Calculated properties

[rev-vdW-DF2] otherwise H-covered Si(110), band of the scissor of NH2 bonded to Si (one mode per cell) at the reacting site after the step NH3(g) → NH2* + H* (at two bonded surface atoms (bare Si and bare Si)), 1.3 nm² cell (remark: not checked against measurements; the product may have lower forms): integrated IR absorption intensity per cell, polarised along the surface normal = 5.3 km/mol
[r2SCAN+rVV10] hydroxylated monoclinic ZrO2(-111) with 4.5 bridging OH nm⁻², H2 adsorbed on a full inhibitor layer of acetic acid (bound by AcOH + OH* → C2H3O2* + H2O; 4.5 per nm²), 1.33 nm² surface unit cell (remark: this method missed its lab check on layers' densities and losses): molecular adsorption energy, E(surface + molecule) − E(surface) − E(molecule) = -0.22 eV